First-principles data

Calculations on monoclinic Cr2VTe4 [C2/m] with PBEsol yield a plasma frequency of the majority-spin carriers of 1.8 eV, a majority-spin electronic density of states N_↑(E_F) of 0.33 per eV per atom, a λ (majority spin) of 0.85, a majority-spin transport electron-phonon coupling constant of 0.88, an ω_p for minority-spin electrons of 1.5 eV and a minority-spin electronic density of states N_↓(E_F) of 0.22 per eV per atom.